{"compound": "Fe(OH)Br", "space_group": "C2/m", "method": "r2SCAN+U+rVV10 shifted to the HSE06 gap", "n (λ = 589 nm, E at 16° to c)": 1.95, "refractive index at 589 nm in a direction 36° from the a axis": 1.97, "refractive index for 589 nm light polarised parallel to the b-axis": 1.98}
{"compound": "CoPS", "space_group": "Pmn21", "method": "r2SCAN shifted to the HSE06 gap", "na(589 nm)": 4.54, "refractive index for 589 nm light polarised parallel to the b-axis": 4.90, "index of refraction along c at a wavelength of 589 nm": 4.28}
{"compound": "Na2CuZnF6", "space_group": "P21/c", "method": "r2SCAN shifted to the HSE06 gap", "refractive index for 589 nm light polarised parallel to the b-axis": 1.45, "refractive index at 589 nm in a direction 24° from the a axis": 1.46, "n (λ = 589 nm, E at 10° to c)": 1.48}
{"compound": "Sr7Ir4O19", "space_group": "P-1", "method": "r2SCAN shifted to the HSE06 gap", "n (λ = 589 nm, E at 36° to c)": 3.03, "refractive index at 589 nm in a direction 7° from the a axis": 3.55, "real part of the refractive index at 589 nm with the electric field 31° off the b axis": 4.01}